{"compound": "Al(CH3)Br2 adsorbed on the Al-terminated (110) surface of γ-TiAl", "method": "detailed balance with unit sticking on rev-vdW-DF2", "remark": "this method missed its lab check on binding energies; some starts fell apart, so it may be short-lived", "log10(k_des/s⁻¹) at 200 °C": -1.1, "log10(k_des/s⁻¹) at 300 °C": 2.0, "log10(k_des/s⁻¹) at 400 °C": 4.2}
{"compound": "amorphous In-Ga-Zn-O (In:Ga:Zn = 2:2:1)", "system": "nearest metal to an H on metal at interstitial H (charge -1)", "method": "LAK ΔSCF on r²SCAN geometries", "remark": "not checked against measurements; a learned potential made the glass; without the cell's charged background, about 0.2 eV higher per unit of positive charge; some sites include a lasting rearrangement of the glass; most sites probably have a lower form", "lowest Zn 2p binding energy shift among 7 Zn sites with respect to the Zn average in the defect-free film [eV]": -0.37, "Zn 2p core-level binding energy shift relative to the Zn average in the defect-free film (maximum over 7 sites where the atom is Zn) [eV]": 0.68}
{"compound": "vitreous HfAl2O5", "system": "one He atom, transition state at the bottleneck of one cell, ring of 4 Al and 4 O atoms, centered 1.26 Å from the nearest atom of the unperturbed glass, shortest He–Al distance 1.84 Å", "method": "r²SCAN+rVV10", "remark": "a learned potential made the glass; bonds of the glass change", "highest harmonic frequency from the guest-only partial Hessian [1/cm]": 950, "2nd highest harmonic normal-mode frequency of the gas species with the glass network fixed [1/cm]": 500}
{"compound": "cubic gallium arsenide", "system": "substitutional O on the As site (OAs), charge state +1, free-carrier scattering neglected", "method": "HSE06 (partly with r²SCAN force constants) + T-matrix and Boltzmann transport", "remark": "the same calculation in r2SCAN missed its lab check on dopants that give free carriers; the defect's scattering is probably a little low", "defect concentration at which κ_latt(300 K) is 10% below its defect-free value [per cm³]": 6.8e+18, "defect concentration at which κ_latt(300 K) is 50% below its defect-free value [per cm³]": 1e+20}
{"compound": "amorphous ternary oxide containing indium and zinc in a mole ratio of 2 to 1", "system": "In atom (neighbours O at 2.01, 2.11, 2.13 and 2.22 Å; nearest metal In at 3.15 Å; 2.02 Å from the defect) at an O vacancy (charge +1; the missing O was bonded to 2 In and 1 Zn; nearest metals Zn at 2.0 Å, In at 2.0 Å, In at 2.0 Å, In at 3.6 Å and Zn at 3.6 Å)", "method": "r2SCAN meta-GGA", "remark": "not checked against measurements; a learned potential made the glass; the structure isn't a minimum in HSE06; it may ionize in a larger cell; this method's Ga and In couplings were 30 to 70% too small in two measured radicals; the isotropic part lacks core polarization; this form is never the stable one in HSE06", "a_iso(¹¹⁵In) [MHz]": 156, "¹¹⁵In hyperfine coupling tensor principal component (smallest in magnitude) [MHz]": 142, "intermediate-magnitude principal value of the ¹¹⁵In hyperfine tensor [MHz]": 144, "largest-magnitude eigenvalue of the In-115 hyperfine matrix [MHz]": 182}
{"compound": "amorphous-phase InGaZnO4", "system": "Zn atom (bonded to 3 O; 2.81 Å from the defect) at an O vacancy holding two H (charge +2; as one H on metal and a hydroxyl; the missing O was bonded to 2 Ga and 1 Zn; nearest metals Ga at 2.0 Å, Zn at 2.1 Å, Ga at 2.5 Å, Ga at 3.1 Å and In at 3.4 Å)", "method": "LAK on r²SCAN geometries", "remark": "such values missed their lab check; a learned potential made the glass", "⁶⁷Zn quadrupole coupling C_Q (eQV_zz/h) [MHz]": 52.9}
{"compound": "bixbyite indium oxide", "space_group": "Ia-3", "system": "N-N pair (NO–NO), charge +3, spin 1/2, about C1 symmetry, nucleus: In with 5 O at 2.09 to 2.18 Å, 3.58 Å from the atom with the most spin", "method": "DD-PBE0 on HSE06 geometries", "C_Q(¹¹⁵In) [MHz]": 317, "∫(ρ↑ − ρ↓) dV over the atom's Voronoi cell [electrons]": 0.004}
{"compound": "reaction NH* + O* → OH* + N* on Sc/Si-terminated ScSi(010) (axes c < a < b)", "method": "rev-vdW-DF2", "N–H distance in the transition state, breaking bond [Å]": 1.35, "d(H–O) at the transition state for the incipient bond [Å]": 1.22, "transition-state imaginary-mode wavenumber with immobile slab atoms, sign dropped [1/cm]": 1373, "transition-state net Bader charge of the adsorbate [e]": -2.59, "ZPE difference between transition state and initial state [eV]": -0.11}
{"compound": "the gas-phase dissociative ionization e⁻ + Me2S2 → CH3SS + CH3⁺ + 2 e⁻", "system": "parent molecule: dimethyl disulfide", "method": "PBE0-D3(BJ)//ωB97X-D3(BJ)", "remark": "not checked against measurements", "thermodynamic energy threshold E_thr at 0 K [eV]": 12.39}
{"compound": "isolated neutral Si–Mn atom pair", "system": "lowest-energy electronic solution found, vs. two non-interacting atoms", "method": "scalar-relativistic MP2", "remark": "not checked against measurements; less sure, as one determinant describes the pair poorly", "interatomic potential at 1.1 Å [eV]": 36.19, "interatomic potential at 1.2 Å [eV]": 23.93, "interatomic potential at 1.3 Å [eV]": 15.16}
{"compound": "initially bare Si(100), with buckled dimers (p(2×2)), then modified (added HCl: 3.4 per nm²)", "system": "recoil ejection of Cl from the surface, kick along the outward normal to the Cl atom, which has 1 Cl-Si bond to the surface and is outermost, 1.18 nm² cell at 0 K, one trajectory after a recoil of 5.032 eV", "method": "r²SCAN molecular dynamics", "spin moment inside the atomic spheres of the chlorine at 10.18 fs [μB]": 0.00, "spin moment inside the atomic spheres of the chlorine at 22.54 fs [μB]": 0.00, "spin moment inside the atomic spheres of the chlorine at 37.94 fs [μB]": 0.00, "spin moment inside the atomic spheres of the chlorine at 55.54 fs [μB]": 0.36, "spin moment inside the atomic spheres of the chlorine at 79.74 fs [μB]": 0.47, "spin moment inside the atomic spheres of the chlorine at 108.34 fs [μB]": 0.49}
{"compound": "amorphous In-Ga-Zn-O (In:Ga:Zn = 2:1:1)", "system": "In atom (neighbours O at 2.11, 2.17, 2.19, 2.19, 2.22 and 2.23 Å; nearest metal Ga at 3.02 Å; 3.42 Å from the defect) at interstitial H (charge 0; as H on metal; nearest metals Ga at 1.9 Å, Zn at 2.6 Å, Ga at 2.7 Å, Ga at 2.8 Å and In at 2.9 Å)", "method": "HSE06 on r²SCAN geometries", "remark": "a learned potential made the glass; this method's Ga and In couplings were 30 to 70% too small in two measured radicals; the isotropic part lacks core polarization; this form is never the stable one in HSE06", "a_iso(¹¹⁵In) [MHz]": -33.4, "¹¹⁵In hyperfine coupling tensor principal component (smallest in magnitude) [MHz]": -32.6, "intermediate-magnitude principal value of the ¹¹⁵In hyperfine tensor [MHz]": -33.2, "largest-magnitude eigenvalue of the In-115 hyperfine matrix [MHz]": -34.4}
{"compound": "single In adatom on α-cristobalite SiO2(101) with 4.9 F per nm²", "system": "before reaction with the surface", "method": "r²SCAN+rVV10", "remark": "this method missed its lab check", "energy required to remove the adatom from the surface to vacuum as a free atom [eV]": 0.29}
{"compound": "F at the coincidence boundary between Mo (001) and TiN (001)", "system": "1 solute per 0.79 nm², 8:9 surface unit cell match, twist angle 45°, TiN strain -0.7% and -0.7%", "method": "r2SCAN meta-GGA", "remark": "not checked against measurements; an idealized interface, with no sites tried inside the TiN", "surface segregation energy, substitutional solute in bulk Mo to the TiN fracture surface, negative if bound [eV]": -5.69}
{"compound": "a-HfO2 with OH coverage of 6.7 nm⁻²", "system": "surface Hf atom (bonded to 6 O, and to As of the adsorbate; 3.3 Å below the adsorbate-free surface's top heavy atom) beside intact adsorbed AsH3, θ = 0.84 nm⁻²", "method": "HSE06 ΔSCF on r²SCAN+rVV10 geometries", "remark": "its lab check passed, but had no case like this; one small patch, and a learned potential made the glass; less sure for a transition metal in a compound", "Hf 4f7/2 BE shift from the substrate signal [eV]": 0.25}
{"compound": "zinc blende Al0.67Sc0.33N doped with 50% Ga on the cation sites", "system": "zero pressure, one Ga24Sc16Al8N48 SQS", "method": "HSE06 on r²SCAN+rVV10 geometries", "remark": "this method missed its lab check", "theoretical band gap (counting any defect levels) [eV]": 4.07}
{"compound": "amorphous In-Ga-Zn-O (In:Ga:Zn = 4:1:1)", "system": "O atom (bonded to 4 In; 2.94 Å from the defect) (the lower in coupling of 2 such) at interstitial H (charge +1; as a hydroxyl; nearest metals In at 2.5 Å, In at 2.6 Å, In at 2.8 Å, Ga at 3.1 Å and In at 3.1 Å)", "method": "LAK on r²SCAN geometries", "remark": "such values missed their lab check; a learned potential made the glass; the sign means little, as η is near 1", "¹⁷O QCC (C_Q) [MHz]": -2.36}
{"compound": "0.25 ML O(fcc)/Ir(111)-(2×2)", "system": "C atom (in C2H5O; bonded to 3 H and C) of reacted Si(OEt)4 (split into C6H15O3Si (on Ir and O) and C2H5O (on Ir)), θ = 0.98 nm⁻²", "method": "PBEsol ΔSCF on r²SCAN+rVV10 geometries", "remark": "its lab check passed, but had no case like this; other products may be lower", "C 1s XPS peak position on a Fermi-referenced binding-energy scale calibrated with one measured line [eV]": 283.61}
{"compound": "the aqueous reaction S(O)2(OH)(OOH) + Ge(OH)2(SiH3)2 → H2SO4 + Ge(OH)2(SiH3)(OSiH3)", "system": "undissociated molecules at 1 mol/L in pure water, no explicit solvent", "method": "PBE0-D3(BJ)/SMD//B3LYP-D4", "remark": "checked against only a few measurements", "ΔG of reaction (25 °C) [kJ mol⁻¹]": -456.8}
{"compound": "vitreous MgSiO3", "system": "reaction Mg-O + HF → Mg-F + H-O of one molecule with one Mg-O bond, at one 2.02 Å bond picked for a low product, with the attacked Mg bonded to 5 O, and the leaving O to 1 Si and 2 Mg at angles of 91° and 137° to the bond", "method": "rev-vdW-DF2 on r²SCAN+rVV10 geometries", "remark": "the same calculation in r2SCAN+rVV10 missed its lab check on reaction energies; a learned potential made the glass; other bonds change too; the search is unsure in glasses with a metal; counted from a lower form of the glass", "energy change on reaction, starting from the free gas and the gas-free glass (negative when favoured) [eV]": -1.63}
{"compound": "calcium nickel nitride", "space_group": "P42/mmc", "system": "single-crystalline, (111) top surface, in-plane current with I ⟂ [1-10], specularity parameter p = 0 at all surfaces", "method": "r²SCAN + a Boltzmann size-effect model", "remark": "not checked against measurements; its bulk resistivity comes from a calculation that missed its lab check", "resistivity of a 5 nm wide square wire at 295 K [μΩ·cm]": 1160, "resistivity of a 10 nm wide square wire at 295 K [μΩ·cm]": 622, "resistivity of a 20 nm wide square wire at 295 K [μΩ·cm]": 351}
{"compound": "ZB ZnS(110) at a coverage of 1 H2S per top-layer Zn (2/3 as H2S*, 1/3 as SH* + H*)", "system": "band of the wag of SH2 bonded to Zn (the lower in wavenumber of 2 such; 3 modes per cell), 1.2 nm² supercell", "method": "DFT (PBEsol)", "intensity-weighted centroid of the harmonic frequencies [1/cm]": 527}
{"compound": "clean W(110)", "system": "reaction [S]* + Mo(PhEt)2 → [S]Mo(PhEt)* + PhEt (Mo(PhEt)2 = bis(ethylbenzene)molybdenum) at a full inhibitor layer of butanethiol (bound by BuSH → C4H9* + S* + ½ H2; 2.7 per nm²), 1.48 nm² surface unit cell", "method": "optB88-vdW//r²SCAN+rVV10", "remark": "not checked against measurements; a structure isn't fully relaxed", "overall reaction energy, separated reactants to separated products [eV]": 1.20}
{"compound": "gas-phase reaction Pt(OAc)2 → Pt(OAc) + OAc", "method": "a collision-limit estimate on ωB97M-V//PBE0-D3(BJ)", "remark": "not checked against measurements", "upper limit of log10 k∞ (k∞ in s⁻¹) at 200 °C": -28.9, "upper limit of log10 k∞ (k∞ in s⁻¹) at 300 °C": -20.2, "upper limit of log10 k∞ (k∞ in s⁻¹) at 400 °C": -14.0}